Computed values

We ran DFT (PBEsol) on rhombohedral trinickel carbide (under uniaxial strain of +1% in the [11-20] direction) and found that its D(E) averaged from about 0.2 eV below to about 0.2 eV above E<sub>F</sub> is 0.653 states/eV per atom, its E<sub>strain</sub> is 0.477 meV per atom and its applied uniaxial stress (σ > 0 for tension) is 1.648 GPa. We ran r2SCAN meta-GGA on Rh3Pt6ZnCd2 (space group C2/m) and found that its formation energy is -0.24 eV per atom. We ran DFT-LDA on Al<sub>2</sub>NiPt (space group No. 123) (under uniaxial strain of +1.6% in the [001] direction) and found that its D(E) averaged from about 0.2 eV below to about 0.2 eV above E<sub>F</sub> is 0.435 states/eV per atom and its average band velocity magnitude at E<sub>F</sub> is 6.358 10⁵ m/s. We ran r2SCAN meta-GGA on Ag<sub>5</sub>Pb (space group No. 155) and found that its bulk modulus B<sub>0</sub> is 85 GPa. When Ga<sub>4</sub>NPSb<sub>2</sub> (space group No. 25) is calculated with r2SCAN meta-GGA, the density is 5.462 g/cc, the mean nearest-neighbour (NN) spacing is 2.255 Å, the cell length a is 3.930 Å, the unit-cell edge length b is 7.939 Å, the lattice parameter c is 5.528 Å and the mean bond length between the N site and its 4 nearest neighbours is 2.096 Å. We ran r2SCAN meta-GGA on α-PbO2-type germanium(IV) oxide (+1.5% [010]/[100] shear strain) and found that its static ε<sub>r</sub> is 13.1. Experiment gives unstrained GeO2 (phase not stated) a static permittivity of 7.44 (in the basal plane, 298 K, infrared). When HgPd<sub>2</sub>Zr (space group No. 69) is calculated with r2SCAN meta-GGA, the cell length a is 5.961 Å, the unit-cell edge length b is 5.958 Å, the lattice parameter c is 7.875 Å, the density is 11.99 g/cc, the mean nearest-neighbour (NN) spacing is 2.884 Å and the mean separation ⟨d⟩ between mercury and its 12 closest neighbors is 2.916 Å. We ran RS-DDH on Al<sub>2</sub>Ga<sub>2</sub>P<sub>3</sub>Sb (space group No. 160) (+6.75% [0001]/[1-100] shear strain) and found that its calculated VBM–CBM gap is 0.74 eV. We ran HISS on AgAuLa<sub>4</sub>Rh<sub>4</sub> (space group No. 12) and found that its V/N is 23.5 Å³ per atom. We ran HISS on Cl<sub>6</sub>GeNa<sub>2</sub>Sn (space group No. 146) and found that its Debye temperature from elastic wave velocities is 130.2 K. When Pb<sub>3</sub>Sn (space group No. 221) is calculated with DFT (PBEsol), the density is 10.53 g/cc, the mean nearest-neighbour (NN) spacing is 3.456 Å, the cell length a is 4.887 Å, the mean separation ⟨d⟩ between lead and its 12 closest neighbors is 3.456 Å and the mean separation ⟨d⟩ between tin and its 12 closest neighbors is 3.456 Å. We ran MACE-MPA-0 (machine-learned potential) on GaLi<sub>3</sub>O<sub>8</sub>P<sub>2</sub> (space group No. 12) and found that its formation energy is -2.39 eV per atom. We ran r2SCAN meta-GGA on AuGe<sub>4</sub>Ni<sub>4</sub>PdRh<sub>2</sub> (space group No. 107) ((001) plane strained biaxially by -0.8%) and found that its D(E) averaged from about 0.4 eV below to about 0.4 eV above E<sub>F</sub> is 0.286 states/eV per atom, its E<sub>strain</sub> is 1.433 meV per atom and its average in-plane normal stress (+ tensile, − compressive) is -2.150 GPa. When AsCa<sub>4</sub>NTe (space group No. 63) is calculated with r2SCAN meta-GGA, the lowest optical phonon frequency at Γ (imaginary shown as negative) is 45.12 cm⁻¹, the relative permittivity ε<sub>r</sub> (electronic contribution, averaged over directions) is 7.011 and the mean long-wavelength refractive index is 2.648. When BiSbTe<sub>3</sub> (space group No. 11) is calculated with HSE06 hybrid DFT, the calculated smallest direct gap is 0.912 eV. When CdMg<sub>2</sub>Te<sub>4</sub>Zn (space group No. 111) is calculated with r2SCAN+D3(BJ)-ATM, the formation energy is -0.78 eV per atom.